Compound & Symmetry & System & Method & Remark & Result \\
\hline
gas-phase reaction WCl5(AsH3) → WCl5 + AsH3 & - & - & PBE0-D3(BJ) & this method missed its lab check; spin-orbit coupling is treated only roughly & bond dissociation enthalpy at 298 K 53.8 kJ/mol; reaction entropy at 298 K and 1 bar 139 J/(mol K) \\
Pt(CH$_{2}$CHCH$_{2}$)(ads) → Pt(CH$_{2}$CHCH)(ads) + H(ads) on Si-terminated PtSi(011) (axes b < a < c) & - & - & r2SCAN+rVV10//rev-vdW-DF2 & the same calculation in rev-vdW-DF2 missed its lab check; the barrier may be too low, as DFT didn't follow the whole path & activation barrier from the adsorbed reactant 1.10 eV \\
SiF4 adsorbed on Ge(100)-(2×1), with one H on each dimer atom & - & coverage 0.78 per nm², intact & r2SCAN+rVV10 & not checked against measurements & adsorption energy (negative if bound) -0.26 eV \\
gas-phase reaction BH2(NEtMe) → BH2 + NEtMe & - & - & r2SCAN-D4//PBE0-D3(BJ) & not checked against measurements & bond dissociation enthalpy at 298 K 519.1 kJ/mol \\
amorphous Ga$_{2}$O$_{3}$ & - & Ga atom (bonded to 5 O; 2.67 Å from the defect) at interstitial H (charge -1; as a hydroxyl; nearest metals Ga at 2.5 Å, Ga at 2.6 Å, Ga at 2.6 Å, Ga at 2.7 Å and Ga at 3.0 Å) & DFT-r2SCAN & not checked against measurements; a learned potential made the glass; metals trap two of the electrons, and in HSE06 such forms are almost never as stable as charge +1; without the cell's charged background, about 0.2 eV higher per unit of positive charge; with the core hole its sign may differ & initial-state Ga 1s binding-energy shift (relative to its element's mean in the defect-free film) -0.51 eV; initial-state Ga 1s binding-energy shift (relative to the same atom without the defect) -0.59 eV \\
bare Ru(0001) & - & tris(dimethylamino)silane adsorbed on a full inhibitor layer of aniline (bound by aniline → C6H6N* + ½ H2; 1.9 per nm²), 1.57 nm² cell, gas at 10 Pa & transition-state theory on rev-vdW-DF2//r2SCAN+rVV10 & not checked against measurements; with estimated vibrations & log10 of the equilibrium fractional coverage by the intact molecule, ignoring reactions (250 °C) -7.5 \\
surface reaction AlHCl_ads → AlCl_ads + H_ads on single-crystal Rh(111) & - & - & harmonic transition-state theory on rev-vdW-DF2 & this method missed its lab check on barriers & log10 of the backward rate constant in s⁻¹ (300 °C, per site at unit coverages) 12.5 \\
adsorbate-free Si(001)-(2×1) & - & reaction AsH3(g) → AsH2* + H* (dissociative adsorption) at the two atoms of one dimer (bare Ge and bare Ge), 2.36 nm² slab cell & rev-vdW-DF2//r2SCAN+rVV10 & not checked against measurements; the adsorbed state is at another site & adsorption energy before reaction (negative if bound) -0.81 eV \\
monoclinic HfO$_{2}$ & P2$_{1}$/c & P at the O position, O site surrounded by 3 Hf atoms averaging 2.08 Å away, m$_{tot}$(q = +2) = 1 μB, m$_{tot}$(q = +1) = 0 μB, q = +1 not in its ground-state configuration & DFT-HSE06 & it has rearranged away from the named sites; one charge is never the lowest (negative U) & mass-weighted displacement ΔQ between the charge states (+2/+1) 2.35 amu^½ Å; largest displacement of an atom between the charge states (+2/+1) 0.19 Å \\
polar orthorhombic ZrO$_{2}$ (space group Pca2_1) with 6.25% of the cations replaced by Y and 6.25% by Nb & - & Zr$_{28}$Y$_{2}$Nb$_{2}$O$_{64}$ SQS (one configuration), (001) film, in-plane strain -2% biaxial, single domain, long axis labelled 1, polarization axis labelled 3 with its sense taken from the fluorite parent & DFT-r2SCAN & not checked against measurements & piezoelectric constant d33,f of a clamped film (along its normal) -2.03 pm/V \\
N in place of one Rh atom 0.5 Å below the Si-terminated MnP-type RhSi(011) surface & - & axes b < a < c, N relaxes off the site & BEEF-vdW on rescaled rev-vdW-DF2 geometries & the same calculation in rev-vdW-DF2 missed its lab check on pure metals & substitution energy (N taken from gaseous NH3 minus 3/2 H2, Rh returned to solid Rh) 2.93 eV; segregation energy (from the like site 3.3 Å deep, negative if this site is favored) -0.59 eV \\
zinc blende AlP & - & O at the P position, q = -1, with off-site relaxation of the oxygen atom & DFT-r2SCAN & - & displacement of O from the lattice site 0.84 Å \\
amorphous InGaZnO$_{4}$ & - & O atom (bonded to 2 In and 1 Ga; 2.49 Å from the defect) at interstitial H (charge -1; as H on metal; nearest metals Zn at 1.7 Å, Zn at 1.7 Å, Ga at 2.2 Å, In at 2.8 Å and In at 3.0 Å) & DFT-r2SCAN & not checked against measurements; a learned potential made the glass; usually not the lowest form at this charge; without the cell's charged background, about 0.2 eV higher per unit of positive charge; with the core hole its sign may differ & initial-state O 1s binding-energy shift (relative to its element's mean in the defect-free film) -0.79 eV; initial-state O 1s binding-energy shift (relative to the same atom without the defect) -0.23 eV \\
bare (100) face of TiN & - & bis(ethylcyclopentadienyl)ruthenium adsorbed on a full inhibitor layer of chlorotrimethylsilane (bound by SiMe3Cl → SiC3H9* + Cl*; 2.2 per nm²), less one molecule per cell,, lateral cell area: 1.78 nm² & optB88-vdW//r2SCAN+rVV10 & not checked against measurements & molecular adsorption energy (negative if bound) -1.69 eV \\
C15 Ir$_{2}$Sc & Fd$\bar{3}$m & structure optimized with r2SCAN & r2SCAN with spin–orbit coupling & the lattice has imaginary phonons at 295 K in one or more functionals & product ρλ of resistivity and mean free path (constant mean free path) 26.0 ×10⁻¹⁶ Ω m² \\
hydroxyl-terminated α-Al$_{2}$O$_{3}$(0001) at a bridging OH coverage of 15.3 nm⁻² & - & Al atom (in AlHO; bonded to O, and to 3 O of the surface) of the adsorbed product of the step (O)2AlMe* + H2O → (O)2Al(OH)* + CH4 (earlier: AlMe3 monomer binds at O-H and loses Me as CH4, then the grafted group loses Me as CH4 to another O-H), at a coverage of 0.73/nm² & PBEsol ΔSCF on r2SCAN+rVV10 geometries & not checked against measurements; the product may have lower forms & core-level Al 2p3/2 binding-energy shift (relative to Al bonded to 3 C in gaseous AlMe3) -1.69 eV \\
the gas-phase dissociation Zn(CH2SiMe3)Cl⁻ → ZnCl⁻ + CH2SiMe3 & - & - & ωB97M-V//ωB97X-D3(BJ) & not checked against measurements & dissociation energy at 0 K 1.48 eV \\
rutile TiO2 with 2 Ga for Ti and 1 O vacancy in 8 formula units & - & lowest arrangement found, (101) film clamped to the lattice of IrO2, space group P1 & DFT (LDA) & not checked against measurements; for one orientation of the dopants & strain energy relative to the stress-free cell 7.7 meV per formula unit; mean in-plane stress (positive if tensile) -2.9 GPa; strain imposed on the film's plane through the basal lattice constant (positive if tensile) -2.42 %; strain imposed on the film's plane through lattice constant c (positive if tensile) 6.58 % \\
polar orthorhombic HfO$_{2}$ (space group Pca2_1) with 6.25% of the cations replaced by La and 6.25% by Ta & - & zero stress, single Hf$_{28}$La$_{2}$Ta$_{2}$O$_{64}$ SQS, single domain, axis 1 ∥ long axis, axis 3 ∥ P (fluorite reference) & DFT (LDA) & not checked against measurements & piezoelectric constant d33 -3.3 pm/V; piezoelectric constant d31 -1.9 pm/V; piezoelectric constant d32 -1.3 pm/V; piezoelectric constant d15 -1.7 pm/V; piezoelectric constant d24 8.3 pm/V; piezoelectric constant d33,f of a clamped film (along c) -4.43 pm/V \\
t-HfO$_{2}$ (101) slab in vacuum (P42/nmc, 6 cation layers) & - & indexed on a 3.6 × 3.6 × 5.2 Å cell, bare, doped with 1 Ti for Hf per 45 Å² cell, dopants in the second cation layer & PBEsol on r2SCAN+rVV10 geometries & the same calculation in r2SCAN+rVV10 missed its lab check; the doped film is only metastable & segregation energy from the film's middle (negative if favorable) -0.083 eV per Ti \\
gaseous RuF(NH2)⁺ & - & quartet, cation of: amidofluororuthenium & ωB97X-D3(BJ) & - & Hirshfeld charge on the Ru atom 0.99 e; Hirshfeld charge on the F atom -0.16 e; Hirshfeld charge on the amido ligand 0.17 e; Hirshfeld spin population on the Ru atom 2.67; Hirshfeld spin population on the F atom 0.24; Hirshfeld spin population on the amido ligand 0.08 \\
La,Si-codoped polar orthorhombic (Pca2_1) Hf$_{0.5}$Zr$_{0.5}$O$_{2}$ with La on 6.25% and Si on 3.12% of the cation sites and compensating vacancies on 1.56% of the O sites & - & zero external stress, one special quasi-random Zr$_{15}$Hf$_{14}$La$_{2}$SiO$_{63}$ cell, domain-wall-free switching with interchange of the spacer and polar layers & DFT-PBEsol & not checked against measurements; includes an atom's hop to another site & switching barrier 46.9 meV per formula unit; energy of the reversed state relative to the start, with the dopants left in place 2.8 meV per formula unit; spontaneous polarization (half the charge switched along c) 48.8 μC/cm² \\
Y-substituted wurtzite GaN (16.7% cation-site substitution) & - & stress-free, Ga$_{40}$Y$_{8}$N$_{48}$ SQS supercell, one configuration & DFT (LDA) & not checked against measurements & longitudinal sound speed along c at open circuit 7.07 km/s \\
wurtzite ZnO & - & F-Cu pair (F$_\text{O}$–Cu$_\text{Zn}$), charge 0, atom: F with 3 Zn at 2.06 to 2.08 Å, part of the defect & HSE06 ΔSCF on r2SCAN geometries & such values missed their lab check, which had only other elements & core-level F 1s binding-energy shift (relative to F on O's site at charge +1) -0.81 eV \\
AlRh & Pm$\bar{3}$m & random distribution of interstitial nitrogen, defect-to-lattice-site ratio 11.8:100 & LDA on PBEsol geometries & a cell changed shape, which a film might not allow; not fully relaxed & density of states at the Fermi level 0.33 states/(eV atom) \\
amorphous InGaZnO_x (In/Ga/Zn molar ratio 10/1/1) & - & O atom (bonded to 4 In; 3.32 Å from the defect) at interstitial H (charge +1; as a hydroxyl; nearest metals In at 2.5 Å, In at 2.6 Å, In at 2.8 Å, In at 2.9 Å and In at 2.9 Å) & LAK on r2SCAN geometries & such values missed their lab check; a learned potential made the glass; the structure isn't a minimum in HSE06; includes a lasting rearrangement of the glass & quadrupole coupling C_Q of ¹⁷O -2.66 MHz \\
2H-MoS2 & P63/mmc & O on S's site, 2H polytype, at the measured lattice, charge 0, atom: Mo with 1 O at 2.07 Å and 5 S at 2.39 to 2.41 Å, 2.1 Å from the defect & r2SCAN ΔSCF & such values missed their lab check, which had only other elements & core-level Mo 3d binding-energy shift (relative to the perfect crystal) 0.24 eV; initial-state part of the Mo 3d shift (relative to the perfect crystal) 0.25 eV; final-state (screening) part of the Mo 3d shift (relative to the perfect crystal) -0.01 eV \\
free pair of neutral carbon and krypton atoms & - & lowest-lying state found, unrestricted orbitals & scalar-relativistic CCSD(T) & unlike r2SCAN's & net number of unpaired spins (0.3 Å apart) 0.00; net number of unpaired spins (0.4 Å apart) 2; net number of unpaired spins (0.5 Å apart) 0.00 \\
S replacing N at the 180° (11$\bar{2}$0) DW in wurtzite-phase AlN & - & armchair IDB with a defect of charge +1 per 107 Å² of wall, coherent flat-wall migration & r2SCAN on r2SCAN+rVV10 geometries & not checked against measurements; uncorrected for its images' field, which can attract the wall & barrier for the wall to step through the defect (easier direction) 2.032 eV; barrier for the wall to step through the defect (harder direction) 2.032 eV; highest overall climb for the wall to pass the defect (easier direction) 2.350 eV; highest overall climb for the wall to pass the defect (harder direction) 2.350 eV \\
one Li atom on a free-standing 1H-NbS$_{2}$ monolayer with a top-bottom S vacancy pair at the closest possible separation & - & - & RPBE on rev-vdW-DF2 geometries & the same calculation in r2SCAN+rVV10 missed its lab check & energy relative to the free atom (at the transition state for passing through) -0.71 eV; energy relative to an adatom on the pristine sheet (at the transition state for passing through) 2.72 eV \\
cubic diamond (C) & - & H-vacancy pair (H$_\text{i}$–V$_\text{C}$), charge 0, spin 3/2, about C3v symmetry, nucleus: C with 4 C at 1.54 Å, 2.52 Å from the atom with the most spin, mean of 3 alike, the lower in isotropic coupling's size of 2 such & DFT-HSE06 & a state with opposed spins is lower; not HSE06's ground state & principal ¹³C hyperfine value (smallest in size) 3.14 MHz; principal ¹³C hyperfine value (middle in size) 4.06 MHz; principal ¹³C hyperfine value (largest in size) 4.66 MHz; core-polarization part of the isotropic ¹³C hyperfine coupling -0.60 MHz \\
gas-phase dissociative ionization e⁻ + allyl → CH2=C=CH2⁺ + H + 2 e⁻ & - & parent molecule: allyl radical & ωB97M-V//ωB97X-D3(BJ) & not checked against measurements & thermochemical threshold energy at 0 K 11.82 eV \\